First-principles data

formula  system  method  average Sb–O(phosphoryl) bond length [Å]  Sb–O(H) bond length (avg.) [Å]  nHB donated to outer-shell waters  number of H-bonds accepted by the solute from the outer waters
aqueous [Sb(H2PO4)(OH)5]⁻  octahedral, singlet, ligand bound by 1 phosphoryl O, protonated at phosphoryl O ×2; ligand, in any protonation state: phosphate  B3LYP-D4/C-PCM with 12 explicit outer waters  2.087  2.010  5  8